compound	symmetry	system	functional	result
rock-salt SrSe	Fm-3m	+6.75% shear strain between [001] and [110]	PBEsol	mean distance to the nearest neighbour 3.099 Å; shortest distance from Sr to its first shell of neighbours 3.099 Å; longest distance from Sr to its first shell of neighbours 3.099 Å
NaTlO$_2$	R-3m	-3% biaxial strain in the (0001) plane, other dimensions held	PBEsol	mean distance to the nearest neighbour 2.305 Å; shortest distance from Na to its first shell of neighbours 2.392 Å; longest distance from Na to its first shell of neighbours 2.392 Å
CdP$_2$O$_6$	P-31m	on the lattice of CdAs2O6	PBEsol	mean distance to the nearest neighbour 1.857 Å; mean distance from the P site to its 6 nearest neighbours 1.788 Å
RuCu2Al	P-3m1	on the lattice of AgCu2Al	PBEsol	mean distance to the nearest neighbour 2.613 Å; mean distance from the Ru site to its 12 nearest neighbours 2.700 Å
SnSb	Fm-3m	on the lattice of SnAs	PBEsol	mean distance to the nearest neighbour 2.856 Å; mean distance from the Sb site to its 6 nearest neighbours 2.856 Å
Pb$_2$MgS$_2$Se	P-3m1	on the lattice of Pb2CdS2Se	PBEsol	mean distance to the nearest neighbour 2.858 Å; mean distance from the Mg site to its 6 nearest neighbours 2.725 Å
B2 RuAl	Pm-3m	-3% biaxial strain in the (001) plane, other dimensions held	PBEsol	mean distance to the nearest neighbour 2.526 Å; shortest distance from Al to its first shell of neighbours 2.526 Å; longest distance from Al to its first shell of neighbours 2.526 Å
alpha-quartz SiO$_2$	-	+3.6% uniaxial strain along [0001], other dimensions held	PBEsol	mean distance to the nearest neighbour 1.622 Å; shortest distance from Si to its first shell of neighbours 1.622 Å; longest distance from Si to its first shell of neighbours 1.625 Å
sphalerite (ZnS)	-	+2.4% biaxial strain in the (001) plane, other dimensions held	PBEsol	mean distance to the nearest neighbour 2.354 Å; shortest distance from Zn to its first shell of neighbours 2.354 Å; longest distance from Zn to its first shell of neighbours 2.354 Å
PtAl	I4$_1$/amd	on the lattice of PtCu	PBEsol	mean distance to the nearest neighbour 2.656 Å; mean distance from the Al site to its 12 nearest neighbours 2.664 Å
B2 VRu	Pm-3m	+3.6% shear strain between [001] and [110]	r²SCAN	mean distance to the nearest neighbour 2.542 Å; shortest distance from Ru to its first shell of neighbours 2.542 Å; longest distance from Ru to its first shell of neighbours 2.630 Å
ZB InP	-	+2% uniaxial strain along [111], other dimensions held	PBEsol	mean distance to the nearest neighbour 2.556 Å; shortest distance from P to its first shell of neighbours 2.556 Å; longest distance from P to its first shell of neighbours 2.573 Å